Simulation summary

DFT-PBE gives HfZrSiGeO8 (Pm) a density of 5.950 g/cm³, a mean nearest-neighbor separation of 1.798 Å, a lattice parameter a of 5.548 Å, a b of 3.698 Å, a unit-cell edge length c of 6.944 Å and a β (conventional cell) of 102.5 °.
DFT-PBEsol gives intermetallic Pt<sub>2</sub>Pd<sub>2</sub>Al<sub>3</sub>Zn (Fmm2, No. 42) a density of 11.01 g/cm³, a mean nearest-neighbor separation of 2.617 Å, a lattice parameter a of 6.006 Å, a b of 6.122 Å, a unit-cell edge length c of 12.29 Å and a mean Zn–neighbor distance (12 nearest neighbors) of 2.776 Å.